First-principles data

Calculations on orthorhombic LiAlSiO4 (space group Imma, no. 74) with TASK yield a calculated difference between the minimum direct gap and the fundamental gap with the TASK functional of 0.00 eV.

With TASK, we obtain for monoclinic In3SnCl5 (space group Pc, no. 7) a calculated difference between the minimum direct gap and the fundamental gap with the TASK functional of 0.00 eV.

Calculations on orthorhombic InOI (indium oxyiodide) (space group Pmmn, no. 59) with TASK yield a calculated difference between the minimum direct gap and the fundamental gap with the TASK functional of 0.31 eV.

With TASK, we obtain for RbYO2 (space group R-3m) a calculated difference between the minimum direct gap and the fundamental gap with the TASK functional of 0.17 eV.

With TASK, we obtain for rhombohedral ZnSc2Al2O7 (space group R3m, no. 160) a calculated difference between the minimum direct gap and the fundamental gap with the TASK functional of 0.00 eV.

With TASK, we obtain for cubic MgF2 (magnesium fluoride) (space group Pa-3, no. 205) a calculated difference between the minimum direct gap and the fundamental gap with the TASK functional of 0.00 eV.

With TASK, we obtain for BaCCl (space group C2/m) a calculated difference between the minimum direct gap and the fundamental gap with the TASK functional of 0.15 eV.